Calculated properties

When an isolated neutral Ne–Nb atom pair (state: lowest found, energy reference: free atoms) is calculated with scalar-relativistic CCSD(T) (remark: not checked against measurements), the V(r = 0.7 Å) is 268.2 eV, the V(r = 0.8 Å) is 160.4 eV, the V(r = 0.9 Å) is 101.2 eV, the V(r = 1 Å) is 66.44 eV, the V(r = 1.1 Å) is 44.42 eV and the V(r = 1.2 Å) is 29.80 eV. When an isolated neutral B–Zr atom pair (state: lowest found, energy reference: free atoms) is calculated with scalar-relativistic PBE0 (remark: not checked against measurements), the V(r = 0.9 Å) is 58.81 eV, the V(r = 1 Å) is 34.99 eV, the V(r = 1.1 Å) is 20.66 eV, the V(r = 1.2 Å) is 11.58 eV, the V(r = 1.3 Å) is 5.983 eV and the V(r = 1.4 Å) is 2.452 eV. When an isolated neutral H–Ne atom pair (state: lowest found, energy reference: free atoms) is calculated with scalar-relativistic r2SCAN (remark: not checked against measurements), the V(r = 0.6 Å) is 13.98 eV, the V(r = 0.7 Å) is 8.726 eV, the V(r = 0.8 Å) is 6.042 eV, the V(r = 0.9 Å) is 4.444 eV, the V(r = 1 Å) is 3.326 eV and the V(r = 1.1 Å) is 2.478 eV. We ran scalar-relativistic MP2 on an isolated neutral B–La atom pair (state: lowest found, energy reference: free atoms) (remark: not checked against measurements) and found that its V(r = 0.15 Å) is 9265.2 eV, its V(r = 0.2 Å) is 5350.4 eV, its V(r = 0.25 Å) is 3309.2 eV, its V(r = 0.3 Å) is 2177.1 eV, its V(r = 0.35 Å) is 1513.2 eV and its V(r = 0.4 Å) is 1094.0 eV. When an isolated neutral O–In atom pair (state: lowest found, energy reference: free atoms) is calculated with scalar-relativistic MP2 (remark: not checked against measurements), the V(r = 0.5 Å) is 800.7 eV, the V(r = 0.6 Å) is 443.6 eV, the V(r = 0.7 Å) is 257.5 eV, the V(r = 0.8 Å) is 155.3 eV, the V(r = 0.9 Å) is 96.06 eV and the V(r = 1 Å) is 59.70 eV. We ran scalar-relativistic r2SCAN on an isolated neutral Rb–Ir atom pair (state: lowest found, energy reference: free atoms) (remark: not checked against measurements) and found that its V(r = 0.8 Å) is 608.2 eV, its V(r = 0.9 Å) is 371.5 eV and its V(r = 1 Å) is 228.6 eV. We ran scalar-relativistic CCSD(T) on an isolated neutral Ni–Hf atom pair (state: lowest found, energy reference: free atoms) (remark: not checked against measurements; lacks spin-orbit coupling, which matters here) and found that its V(r = 1 Å) is 128.4 eV, its V(r = 1.1 Å) is 75.74 eV, its V(r = 1.2 Å) is 44.24 eV, its V(r = 1.3 Å) is 25.33 eV, its V(r = 1.4 Å) is 13.85 eV and its V(r = 1.6 Å) is 2.956 eV. We ran scalar-relativistic ωB97M-V on an isolated pair of neutral S and As atoms (lowest electronic state found, relative to the separate atoms) (remark: not checked against measurements) and found that its V(r = 0.2 Å) is 9924.6 eV, its V(r = 0.25 Å) is 6142.4 eV, its V(r = 0.3 Å) is 3970.1 eV, its V(r = 0.35 Å) is 2693.2 eV, its V(r = 0.4 Å) is 1910.9 eV and its V(r = 0.45 Å) is 1407.3 eV. We ran scalar-relativistic Hartree-Fock on an isolated neutral Mg–Nb atom pair (state: lowest found, energy reference: free atoms) (remark: not checked against measurements) and found that its V(r = 1.8 Å) is 5.810 eV, its V(r = 2 Å) is 2.998 eV, its V(r = 2.2 Å) is 1.550 eV, its V(r = 2.4 Å) is 0.852 eV and its V(r = 2.6 Å) is 0.394 eV. When an isolated neutral Cl–Ir atom pair (state: lowest found, energy reference: free atoms) is calculated with scalar-relativistic ωB97M-V (remark: not checked against measurements; lacks spin-orbit coupling, which matters here), the V(r = 1 Å) is 131.2 eV, the V(r = 1.1 Å) is 80.27 eV, the V(r = 1.2 Å) is 49.06 eV, the V(r = 1.3 Å) is 29.45 eV, the V(r = 1.4 Å) is 16.91 eV and the V(r = 1.5 Å) is 8.857 eV. When an isolated neutral Cl–Kr atom pair (state: lowest found, energy reference: free atoms) is calculated with scalar-relativistic LDA (remark: not checked against measurements), the V(r = 0.5 Å) is 1193.8 eV, the V(r = 0.6 Å) is 671.5 eV, the V(r = 0.7 Å) is 414.3 eV, the V(r = 0.8 Å) is 271.7 eV, the V(r = 0.9 Å) is 182.1 eV and the V(r = 1 Å) is 121.9 eV. We ran scalar-relativistic CCSD(T) on an isolated neutral O–Lu atom pair (state: lowest found, energy reference: free atoms) (remark: not checked against measurements) and found that its V(r = 1.1 Å) is 23.32 eV, its V(r = 1.2 Å) is 11.35 eV, its V(r = 1.3 Å) is 3.736 eV, its V(r = 1.4 Å) is -1.138 eV and its V(r = 1.5 Å) is -4.139 eV. When the isolated neutral Ir–Ir diatomic system (state: lowest found, energy reference: free atoms) is calculated with scalar-relativistic MP2 (remark: not checked against measurements; lacks spin-orbit coupling, which matters here), the V(r = 1.1 Å) is 186.0 eV, the V(r = 1.2 Å) is 111.7 eV, the V(r = 1.3 Å) is 65.77 eV, the V(r = 1.4 Å) is 37.38 eV and the V(r = 1.5 Å) is 19.79 eV. We ran scalar-relativistic r2SCAN on an isolated neutral Ag–Hf atom pair (state: lowest found, energy reference: free atoms) (remark: not checked against measurements) and found that its V(r = 0.4 Å) is 7617.0 eV, its V(r = 0.45 Å) is 5269.0 eV, its V(r = 0.5 Å) is 3705.8 eV, its V(r = 0.6 Å) is 1981.3 eV, its V(r = 0.7 Å) is 1128.2 eV and its V(r = 0.8 Å) is 656.3 eV. We ran scalar-relativistic PBE0 on an isolated neutral Sc–Sr atom pair (state: lowest found, energy reference: free atoms) (remark: not checked against measurements) and found that its V(r = 0.25 Å) is 8535.2 eV, its V(r = 0.3 Å) is 5611.8 eV, its V(r = 0.35 Å) is 3912.3 eV, its V(r = 0.4 Å) is 2700.4 eV, its V(r = 0.45 Å) is 1911.6 eV and its V(r = 0.5 Å) is 1399.6 eV. When an isolated neutral Ru–Ag atom pair (state: lowest found, energy reference: free atoms) is calculated with scalar-relativistic LDA (remark: not checked against measurements), the V(r = 0.35 Å) is 8211.6 eV, the V(r = 0.4 Å) is 5622.1 eV, the V(r = 0.45 Å) is 4004.5 eV, the V(r = 0.5 Å) is 2953.9 eV, the V(r = 0.6 Å) is 1685.3 eV and the V(r = 0.7 Å) is 973.5 eV. When an isolated neutral H–I atom pair (state: lowest found, energy reference: free atoms) is calculated with scalar-relativistic LDA (remark: not checked against measurements), the V(r = 0.6 Å) is 74.31 eV, the V(r = 0.7 Å) is 44.68 eV, the V(r = 0.8 Å) is 26.31 eV, the V(r = 0.9 Å) is 14.58 eV, the V(r = 1 Å) is 7.089 eV and the V(r = 1.1 Å) is 2.353 eV. When an isolated neutral F–Rb atom pair (state: lowest found, energy reference: free atoms) is calculated with scalar-relativistic ωB97M-V (remark: not checked against measurements), the V(r = 0.15 Å) is 11004.4 eV, the V(r = 0.2 Å) is 6431.5 eV, the V(r = 0.25 Å) is 4100.8 eV, the V(r = 0.3 Å) is 2699.8 eV, the V(r = 0.35 Å) is 1838.2 eV and the V(r = 0.4 Å) is 1293.4 eV. We ran scalar-relativistic ωB97M-V on an isolated pair of neutral Ti and Ni atoms (lowest electronic state found, relative to the separate atoms) (remark: not checked against measurements) and found that its V(r = 0.2 Å) is 11326.5 eV, its V(r = 0.25 Å) is 6887.4 eV, its V(r = 0.3 Å) is 4414.8 eV, its V(r = 0.35 Å) is 2983.9 eV, its V(r = 0.4 Å) is 2111.9 eV and its V(r = 0.45 Å) is 1536.7 eV. When an isolated neutral Xe–Pt atom pair (state: lowest found, energy reference: free atoms) is calculated with scalar-relativistic ωB97M-V (remark: not checked against measurements; lacks spin-orbit coupling, which matters here), the V(r = 1.2 Å) is 140.0 eV, the V(r = 1.3 Å) is 89.66 eV, the V(r = 1.4 Å) is 57.51 eV, the V(r = 1.5 Å) is 36.74 eV, the V(r = 1.6 Å) is 23.20 eV and the V(r = 1.8 Å) is 8.534 eV. When an isolated neutral K–Rh atom pair (state: lowest found, energy reference: free atoms) is calculated with scalar-relativistic MP2 (remark: not checked against measurements), the V(r = 0.8 Å) is 304.7 eV, the V(r = 0.9 Å) is 180.4 eV, the V(r = 1 Å) is 109.7 eV, the V(r = 1.1 Å) is 68.21 eV, the V(r = 1.2 Å) is 42.59 eV and the V(r = 1.3 Å) is 26.13 eV. We ran scalar-relativistic r2SCAN on an isolated neutral O–Xe atom pair (state: lowest found, energy reference: free atoms) (remark: not checked against measurements) and found that its V(r = 1.8 Å) is 0.473 eV, its V(r = 2 Å) is 0.434 eV, its V(r = 2.2 Å) is 0.435 eV, its V(r = 2.4 Å) is 0.127 eV, its V(r = 2.6 Å) is -0.002 eV and its V(r = 2.8 Å) is -0.046 eV. When an isolated neutral N–Sc atom pair (state: lowest found, energy reference: free atoms) is calculated with scalar-relativistic PBE0 (remark: not checked against measurements; the basis may hold a barely bound electron too tightly), the V(r = 0.5 Å) is 386.0 eV. We ran scalar-relativistic PBE0 on an isolated neutral Sr–Xe atom pair (state: lowest found, energy reference: free atoms) (remark: not checked against measurements) and found that its V(r = 0.35 Å) is 8079.8 eV, its V(r = 0.4 Å) is 5542.6 eV, its V(r = 0.45 Å) is 3956.3 eV, its V(r = 0.5 Å) is 2935.9 eV, its V(r = 0.6 Å) is 1715.3 eV and its V(r = 0.7 Å) is 1022.4 eV.